Simulation summary

CaAl2As2 (space group R-3m)
functional: DFT-r2SCAN
high-frequency relative permittivity: 9.74
lattice contribution to the permittivity ε_latt: 4.89
refractive index: 3.12
birefringence: 0.072
reflectivity below the band gap: 0.265
clamped-ion polarisability: 20.7 Å³ per formula unit

Ba5B4O10F2 (space group C2/c), electrons
functional: HSE06 + spin-orbit coupling
thermoelectric power at 300 K and a carrier density of 1e+18 cm⁻³: -436 uV/K
thermoelectric power at 300 K and a carrier density of 1e+19 cm⁻³: -245 uV/K
thermoelectric power at 300 K and a carrier density of 1e+20 cm⁻³: -107 uV/K
thermoelectric power at 300 K and a carrier density of 1e+21 cm⁻³: -26 uV/K

monoclinic Au₂HfTe₃ (space group C2/m, No. 12)
functional: r2SCAN + spin-orbit coupling
remark: The undoped crystal's own electrons and holes change the coefficient by 10 μV/K or more up to 10¹⁹ per cm³ at 600 K and up to 10²⁰ at 900 K, and the second set's often at heavier doping and lower temperature too. Those values, of which some even have their sign reversed, hang on the gap, and on giving electrons and holes the same relaxation time. r2SCAN usually makes a gap too narrow. HSE06 gives these bands a gap of 0.71 eV
relaxation-time-normalized electrical conductivity of the undoped crystal at 300 K: 0.0012 ×10¹⁸ per Ω m s
relaxation-time-normalized electrical conductivity of the undoped crystal at 600 K: 0.20 ×10¹⁸ per Ω m s
relaxation-time-normalized electrical conductivity of the undoped crystal at 900 K: 1.4 ×10¹⁸ per Ω m s

triclinic La(SeO₃)F (space group P-1, No. 2)
functional: DFT-r2SCAN
average frequency weighted by the La partial VDOS: 138 cm^-1
average frequency weighted by the Se partial VDOS: 248 cm^-1
average frequency weighted by the O partial VDOS: 401 cm^-1
average frequency weighted by the F partial VDOS: 198 cm^-1

monoclinic Bi₂Hg₃S₂Cl₈ (space group C2/m, No. 12)
functional: r2SCAN+rVV10
RMS atomic displacement (Bi, a axis, 298 K): 0.118 Å
root mean square displacement (RMSD) of Bi along the crystallographic b axis at 298 K: 0.125 Å
Bi c-axis RMS displacement at 298 K: 0.130 Å
RMS atomic displacement (Hg, a axis, 298 K): 0.141 Å
root mean square displacement (RMSD) of Hg along the crystallographic b axis at 298 K: 0.135 Å
Hg c-axis RMS displacement at 298 K: 0.173 Å

CaZnO2 (space group P3121)
functional: DFT-HSE06
high-frequency relative permittivity: 3.37
refractive index: 1.84
birefringence: 0.005
reflectivity below the band gap: 0.087
clamped-ion polarisability: 5.79 Å³ per formula unit

BaAg2GeTe3S (space group P1), electrons
functional: r2SCAN + spin-orbit coupling
remark: The undoped crystal's own electrons and holes change the coefficient by 10 μV/K or more up to 10¹⁹ per cm³ at 600 K and up to 10¹⁹ at 900 K, and the second set's often at heavier doping and lower temperature too. Those values hang on the gap, and on giving electrons and holes the same relaxation time. r2SCAN usually makes a gap too narrow. HSE06 gives these bands a gap of 0.65 eV
thermoelectric power at 300 K and a carrier density of 1e+18 cm⁻³: -394 uV/K
thermoelectric power at 300 K and a carrier density of 1e+19 cm⁻³: -207 uV/K
thermoelectric power at 300 K and a carrier density of 1e+20 cm⁻³: -63 uV/K
thermoelectric power at 300 K and a carrier density of 1e+21 cm⁻³: -33 uV/K

orthorhombic LaSeCl (space group Pnma, No. 62), for T = 300 K
functional: r2SCAN+rVV10
lattice thermal conductivity (k_L): 2.5 W m⁻¹ K⁻¹
isotopically pure lattice thermal conductivity: 2.5 W m⁻¹ K⁻¹
lattice thermal conductivity of a polycrystal with 100 nm grains: 2.0 W m⁻¹ K⁻¹
thermal diffusivity of the lattice: 1.6 mm²/s
isochoric heat capacity Cv: 1.58 MJ/(m³ K)
specific-heat-weighted anharmonic phonon linewidth in percent of frequency: 1.5